DFT results

[r2SCAN ΔSCF on r2SCAN+rVV10 geometries] p(2×1)-O/Mo(110) (0.5 ML, threefold hollow), surface Mo atom (bonded to 2 O, H and 10 Mo; 1.1 Å below the adsorbate-free surface's top heavy atom) beside reacted GeH4 (split into GeH3 (on Mo) and H (on Mo)), coverage = 0.89/nm2 (remark: its lab check passed, but had no case like this; other products may be lower): core-level Mo 3d5/2 binding energy (from the Fermi level, calibrated to one measured line) = 228.30 eV, core-level Mo 3d5/2 binding-energy shift (relative to the substrate's own line) = 0.41 eV, initial-state part of the Mo 3d5/2 shift (relative to the substrate's own line) = 0.51 eV, final-state (screening) part of the Mo 3d5/2 shift (relative to the substrate's own line) = -0.10 eV